Computed values

When the gas-phase oxidative addition Ir(C2H4)(acac) + HI ⟶ IrH(C2H4)I(acac) (acac: acetylacetonate) is calculated with ωB97X-D3(BJ), the net charge on the Ir atom in reactant 1 by Hirshfeld partitioning is 0.18 e, the length of the reacting I–H bond in the second reactant is 1.61 Å, the BO_Mayer(I–H) of the reacting bond in reactant 2 is 0.99 and the I Hirshfeld charge (reactant 2) is -0.06 e.

When the formation of IrH2(CH2CHCH2)(CO)3 from Ir(CH2CHCH2)(CO)3 and H2 by gas-phase oxidative addition is calculated with ωB97X-D3(BJ), the net charge on the Ir atom in reactant 1 by Hirshfeld partitioning is 0.07 e, the d(H–H) of the reacting bond in the second reactant is 0.76 Å and the H-H Mayer bond order (reacting bond, second reactant) is 1.00.